the transition state of the gas-phase protolysis Pt(CH3O)2F4 + CH3OH → Pt(CH3O)3F3 + HF, triplet path | ωB97X-D3(BJ) | Pt-F distance (breaking bond) 2.75 Å | Pt-F Mayer bond order (breaking bond) 0.14 | H-O distance (breaking bond) 1.75 Å | H-O Mayer bond order (breaking bond) 0.04 | Pt-O distance (forming bond) 2.85 Å | Pt-O Mayer bond order (forming bond) 0.08
tetragonal rutile SnO2, cobalt-on-tin substitution (Co_Sn), charge-state-specific ground-state geometry | HSE (remark: the spin is unsure; the supercell may bias an open shell's anisotropy; not checked against measurements) | slope of the formation energy with tensile biaxial strain in the (001) plane (charge +1, Fermi level at the valence band top) 146 meV/% | slope of the formation energy with tensile strain under uniaxial stress along [100] (charge +1, Fermi level at the valence band top) 30 meV/%
zinc-blende GaAs (F-43m), missing arsenic atom next to a beryllium-on-gallium substitution (v_As–Be_Ga), m = 1 μB (q = +1) and 0 μB (q = 0), metastable geometry for q = +1 and 0 | DD-r2SCAN (remark: one charge is never the lowest (negative U); one vibration describes it poorly; from an extrapolated curve; such values missed their lab check) | Huang Rhys factor (charge +1, from the geometry of charge 0) 71
reactant complex of the gas-phase ligand exchange Cu(dmap)2 + BCl3 → Cu(dmap)Cl + BCl2OCH(CH2N(CH3)2)(CH3), doublet; dmap: 1-dimethylamino-2-propoxide | ωB97M-V//ωB97X-D3(BJ) (remark: not checked against measurements) | enthalpy at 298 K relative to the separated reactants -180.6 kJ/mol